rhombohedral Zn4HgS3Te2(11-20) surface (R3m, #160), slab thickness = 6.1 Å
functional: HSE06 hybrid DFT
ionization potential: 6.15 eV

cubic ZnCuHfMg (F-43m, #216), neutral hafnium on the copper site (Hf_Cu), simulation box of 32 atoms
functional: r²SCAN+SOC
density of states within about 0.4 eV of the Fermi level: 0.414 states/eV per atom

monoclinic GaInSe3 (P21/m, #11), 2D sheet, 4 ML
functional: DFT-LDA
computed smallest direct gap: 0.925 eV

monoclinic NbTaScYO8 (P2, #3)
functional: DFT-LDA
remark: doubtful: it includes the strain energy of another functional's geometry
energy of mixing from YScTa2O8 and YScNb2O8 in the P2 structure: -0.174 meV/atom